Within r2SCAN+D3(BJ), Mo3ReS8 (P-6m2, hexagonal) (-3.6% biaxial strain parallel to (0001), zero out-of-plane strain) is found to have a mean nearest-neighbor separation of 2.381 Å, a minimum first-shell coordination distance d_min of Re of 2.393 Å and a longest Re bond length in the first coordination shell of 2.393 Å.

Within GGA-PBEsol, MoGeSi (I4mm, tetragonal) (under uniaxial strain of +1.5% in the [001] direction, other dimensions fixed) is found to have a mean nearest-neighbor separation of 2.633 Å, a minimum first-shell coordination distance d_min of Mo of 2.626 Å and a longest Mo bond length in the first coordination shell of 2.790 Å.

TaVO4 (Cmmm, orthorhombic) (+1.6% biaxial strain parallel to (001), zero out-of-plane strain) was studied in GGA-PBE, where its mean nearest-neighbor separation equals 2.019 Å, its minimum first-shell coordination distance d_min of Ta equals 2.015 Å and its longest Ta bond length in the first coordination shell equals 2.020 Å.

Sr2ScTaO6 (P4/mmm, tetragonal) (lattice fixed to that of Sr2AlTaO6) was studied in GGA-PBEsol, where its mean nearest-neighbor separation equals 2.074 Å and its Sc-site bond length averaged over the 6 nearest neighbours equals 1.979 Å.

Rb2LiRhBr6 (P-3m1, trigonal) (lattice fixed to that of Rb2LiRhCl6) was studied in GGA-PBEsol, where its mean nearest-neighbor separation equals 2.672 Å and its Br-site bond length averaged over the 2 nearest neighbours equals 2.518 Å.

Within LDA, ordered Ga0.5In0.5Sb (P3m1, trigonal) (+2% biaxial strain parallel to (0001), zero out-of-plane strain) is found to have a mean nearest-neighbor separation of 2.704 Å, a minimum first-shell coordination distance d_min of Sb of 2.656 Å and a longest Sb bond length in the first coordination shell of 2.821 Å.

Within GGA-PBE, Cs2RbBr3 (I4/mmm, tetragonal) (lattice fixed to that of Cs2RbCl3) is found to have a mean nearest-neighbor separation of 3.432 Å and a Br-site bond length averaged over the 6 nearest neighbours of 3.483 Å.

Ba2TiMoO6 (P4/mmm) (-1.5% biaxial strain in the (001) plane, other dimensions held) was studied in GGA-PBE, where its mean nearest-neighbor separation equals 2.152 Å, its minimum first-shell coordination distance d_min of Mo equals 1.983 Å and its longest Mo bond length in the first coordination shell equals 2.055 Å.

Within r²SCAN, ordered PdGe0.5Si0.5 (P21/m, monoclinic) (+3% [001]/[100] shear strain) is found to have a mean nearest-neighbor separation of 2.469 Å, a minimum first-shell coordination distance d_min of Pd of 2.457 Å and a longest Pd bond length in the first coordination shell of 3.107 Å.

Within GGA-PBE, ordered Hf1.5Zr0.5CN (C2/m, monoclinic) (+2.4% biaxial strain parallel to (001), zero out-of-plane strain) is found to have a mean nearest-neighbor separation of 2.304 Å, a minimum first-shell coordination distance d_min of Zr of 2.338 Å and a longest Zr bond length in the first coordination shell of 2.384 Å.

HgHfNSb (P3m1, trigonal) (lattice fixed to that of HgTiNSb) was studied in GGA-PBE, where its mean nearest-neighbor separation equals 2.284 Å and its average Hf-site bond length (first coordination sphere) equals 1.908 Å.

ordered In0.25Ga0.25Al0.5P (Pm, monoclinic) (+4.5% [001]/[100] shear strain) was studied in LDA, where its mean nearest-neighbor separation equals 2.363 Å, its minimum first-shell coordination distance d_min of Ga equals 2.360 Å and its longest Ga bond length in the first coordination shell equals 2.375 Å.

Ta2NiS5 (Cmcm, orthorhombic) (+1% biaxial strain parallel to (010), zero out-of-plane strain) was studied in PBE+D3(BJ), where its mean nearest-neighbor separation equals 2.343 Å, its minimum first-shell coordination distance d_min of S equals 2.214 Å and its longest S bond length in the first coordination shell equals 2.546 Å.

CoCu (P3m1, trigonal) (+1% biaxial strain parallel to (0001), zero out-of-plane strain) was studied in GGA-PBE, where its mean nearest-neighbor separation equals 2.510 Å, its minimum first-shell coordination distance d_min of Cu equals 2.535 Å and its longest Cu bond length in the first coordination shell equals 2.601 Å.

Within GGA-PBEsol, Al4NbRu5 (P4/m) (+1.5% shear strain between [110] and [001]) is found to have a mean nearest-neighbor separation of 2.582 Å, a minimum first-shell coordination distance d_min of Al of 2.570 Å and a longest Al bond length in the first coordination shell of 2.633 Å.

InGa2Sb3 (Imm2) (+2% biaxial strain in the (001) plane, other dimensions held) was studied in GGA-PBEsol, where its mean nearest-neighbor separation equals 2.708 Å, its minimum first-shell coordination distance d_min of Sb equals 2.684 Å and its longest Sb bond length in the first coordination shell equals 2.857 Å.

Ni2InSb (Pmn21) (+3.6% shear strain between [001] and [010]) was studied in GGA-PBEsol, where its mean nearest-neighbor separation equals 2.558 Å, its minimum first-shell coordination distance d_min of In equals 2.618 Å and its longest In bond length in the first coordination shell equals 2.873 Å.

Within PBE+D3(BJ), VMoS3Se (P3m1) (on the lattice of NbMoS3Se) is found to have a mean nearest-neighbor separation of 2.412 Å and a V-site bond length averaged over the 6 nearest neighbours of 2.425 Å.

La2Ru3Fe3Si4 (P2/m) (-1.5% uniaxial strain along [010], other dimensions held) was studied in GGA-PBEsol, where its mean nearest-neighbor separation equals 2.463 Å, its minimum first-shell coordination distance d_min of La equals 3.128 Å and its longest La bond length in the first coordination shell equals 3.572 Å.

ordered Sn0.5Ge0.5Se (R-3m, rhombohedral) (+1% biaxial strain parallel to (0001), zero out-of-plane strain) was studied in GGA-PBEsol, where its mean nearest-neighbor separation equals 2.860 Å, its minimum first-shell coordination distance d_min of Sn equals 2.965 Å and its longest Sn bond length in the first coordination shell equals 2.965 Å.

Within GGA-PBE, RhSn (P63/mmc) (on the lattice of PtSn) is found to have a mean nearest-neighbor separation of 2.768 Å and a Rh-site bond length averaged over the 8 nearest neighbours of 2.774 Å.

Within GGA-PBEsol, ordered Si0.5Ge0.5 (P3m1, trigonal) (+0.75% [1-100]/[0001] shear strain) is found to have a mean nearest-neighbor separation of 2.390 Å, a minimum first-shell coordination distance d_min of Ge of 2.385 Å and a longest Ge bond length in the first coordination shell of 2.421 Å.

Within GGA-PBE, ordered In0.6Ga0.4P0.2As0.8 (Imm2, orthorhombic) (+6.75% [001]/[010] shear strain) is found to have a mean nearest-neighbor separation of 2.544 Å, a minimum first-shell coordination distance d_min of P of 2.462 Å and a longest P bond length in the first coordination shell of 2.619 Å.

Within GGA-PBEsol, Hf3Mo2WC3N3 (P31m, trigonal) (+2% biaxial strain parallel to (0001), zero out-of-plane strain) is found to have a mean nearest-neighbor separation of 2.221 Å, a minimum first-shell coordination distance d_min of W of 2.175 Å and a longest W bond length in the first coordination shell of 2.204 Å.

Within GGA-PBEsol, HfWO4 (P21) (+3% shear strain between [100] and [010]) is found to have a mean nearest-neighbor separation of 2.044 Å, a minimum first-shell coordination distance d_min of W of 1.988 Å and a longest W bond length in the first coordination shell of 2.169 Å.

ordered Mg0.625Hg0.375S0.5Se0.5 (R3m, rhombohedral) (+3% biaxial strain parallel to (0001), zero out-of-plane strain) was studied in GGA-PBE, where its mean nearest-neighbor separation equals 2.596 Å, its minimum first-shell coordination distance d_min of Mg equals 2.490 Å and its longest Mg bond length in the first coordination shell equals 2.641 Å.

Within GGA-PBEsol, TiNbN2 (P4/mmm, tetragonal) (+4.5% [110]/[001] shear strain) is found to have a mean nearest-neighbor separation of 2.147 Å, a minimum first-shell coordination distance d_min of Ti of 2.147 Å and a longest Ti bond length in the first coordination shell of 2.155 Å.

Within LDA, wurtzite InSb (+2.25% [1-100]/[11-20] shear strain) is found to have a mean nearest-neighbor separation of 2.782 Å, a minimum first-shell coordination distance d_min of In of 2.782 Å and a longest In bond length in the first coordination shell of 2.796 Å.

CoPdGe (P4/nmm) (on the lattice of TiPdGe) was studied in GGA-PBEsol, where its mean nearest-neighbor separation equals 2.511 Å and its Co-site bond length averaged over the 12 nearest neighbours equals 2.726 Å.

Within GGA-PBEsol, O3-NaCrO2 (R-3m, rhombohedral) (lattice fixed to that of NaNiO2) is found to have a mean nearest-neighbor separation of 2.069 Å and a Cr-site bond length averaged over the 6 nearest neighbours of 1.990 Å.

Within GGA-PBE, a free-standing 2D crystal of InBiNb2S4Se4 is found to have a mean nearest-neighbor separation of 2.507 Å, a height difference Δz between the highest and lowest atoms of 3.097 Å, a length of lattice vector a of 7.421 Å, a b-axis length of 13.83 Å and a Bi-site bond length averaged over the 6 nearest neighbours of 2.842 Å.

Within GGA-PBE, Sc5InN6 (C2/m, monoclinic) (+1.6% biaxial strain parallel to (001), zero out-of-plane strain) is found to have a mean nearest-neighbor separation of 2.259 Å, a minimum first-shell coordination distance d_min of In of 2.341 Å and a longest In bond length in the first coordination shell of 2.368 Å.